Computed values

formula; symmetry; case; method; result; lab value
GdLu2Co6; P-1; -; r²SCAN; "density 10.50 g/cm³; energy above competing phases 6 meV/atom; cohesive energy 4.72 eV/atom; states at Fermi level 0.64 per eV per atom"; -
cubic tungsten mononitride; Pm3̄m; spin-unpolarized; r²SCAN; "density 14.29 g/cm³; cohesive energy 6.86 eV/atom; states at Fermi level 0.26 per eV per atom"; WN (hexagonal, P-6m2): density 15940 kg/m³
phenacite-type germanium nitride; -; -; r²SCAN; "density 5.27 g/cm³; energy above competing phases -155 meV/atom; cohesive energy 4.56 eV/atom"; Ge3N4 (rhombohedral, R-3): density 5.25 g/cm³ (pycnometry)
tetragonal Mn₃Ti₃O₈; P4₃2₁2; -; r2SCAN+U; "density 4.46 g/cm³; energy above competing phases 16 meV/atom"; -
cubic Ti₃Ni; Pm3̄n; -; GGA-PBE; "density 5.56 g/cm³; energy above competing phases 29 meV/atom; cohesive energy 5.35 eV/atom; states at Fermi level 1.50 per eV per atom"; -
calcite-type lutetium borate; -; -; GGA-PBE; "density 6.70 g/cm³; energy above competing phases -43 meV/atom; cohesive energy 7.01 eV/atom"; LuBO3 (phase not stated): density 6.9 g/cm³
orthorhombic PbBiO₂F; Pnma; -; r2SCAN+rVV10; "density 8.98 g/cm³; cohesive energy 4.14 eV/atom"; -
rutile germanium dioxide; P4₂/mnm; -; r²SCAN; "density 6.22 g/cm³; cohesive energy 5.00 eV/atom"; density 6.239 g/cm³ (α, tetragonal, 293 K), cohesive energy 340.9 kcal/mol (rutile)
tetragonal Ac₂O₂(NO₃)I; P4bm; -; r2SCAN+rVV10; "density 6.87 g/cm³; energy above competing phases 25 meV/atom; cohesive energy 5.42 eV/atom"; -
tetragonal FeZn; P4/mmm; -; r²SCAN; "density 8.04 g/cm³; cohesive energy 3.08 eV/atom; states at Fermi level 0.396 per eV per atom"; -
tetragonal RbLaSi(CN₂)₄; I4̄; -; r²SCAN; "density 2.75 g/cm³; energy above competing phases 23 meV/atom; cohesive energy 5.82 eV/atom"; -
tetragonal LuCoC; P4₂/mmc; -; r²SCAN; "density 9.55 g/cm³; energy above competing phases -36 meV/atom; states at Fermi level 0.34 per eV per atom"; -
rhombohedral BaMgTe₂; R3̄m; -; GGA-PBE; "density 4.99 g/cm³; energy above competing phases 100 meV/atom; cohesive energy 3.30 eV/atom"; -
trigonal Cs₂NiPdF₆; P3̄m1; -; r2SCAN+U; "density 5.37 g/cm³; energy above competing phases 22 meV/atom"; -
Ba2La2Mn4O11; Cmmm; -; r2SCAN+U; "density 6.40 g/cm³; energy above competing phases -23 meV/atom"; -
monoclinic K₂ZnGeTe₄; C2; -; r²SCAN; "density 4.16 g/cm³; energy above competing phases 23 meV/atom; cohesive energy 2.72 eV/atom"; -
Li3BeH5; P-43m; -; r²SCAN; "density 0.78 g/cm³; energy above competing phases 68 meV/atom; cohesive energy 2.56 eV/atom"; -
rhombohedral TlTaF₆; R3̄m; -; r²SCAN; "density 6.12 g/cm³; energy above competing phases 6 meV/atom; cohesive energy 5.12 eV/atom"; -
orthorhombic Mn₄SnAs₃; Pmmn; -; r²SCAN; "density 6.45 g/cm³; cohesive energy 3.44 eV/atom; states at Fermi level 0.37 per eV per atom"; -
monoclinic Li₂HfV₂O₅; C2/m; -; r²SCAN; "density 6.50 g/cm³; energy above competing phases 46 meV/atom; cohesive energy 6.00 eV/atom"; -
monoclinic RbRuBrF₅; P2₁/m; -; r²SCAN; "density 3.81 g/cm³; energy above competing phases 23 meV/atom; cohesive energy 3.70 eV/atom"; -
rhombohedral Pb₂Mg₅Se₇; R3̄m; -; r²SCAN; "density 5.62 g/cm³; energy above competing phases 46 meV/atom; cohesive energy 3.48 eV/atom"; -
monoclinic tungsten dichloride dioxide; Cc; -; r2SCAN+rVV10; "density 4.62 g/cm³; energy above competing phases -18 meV/atom; cohesive energy 5.16 eV/atom"; WO2Cl2 (phase not stated): density 4.67 g/cm³
HfOClF; P42/mmc; -; r²SCAN; "density 5.06 g/cm³; cohesive energy 5.99 eV/atom"; -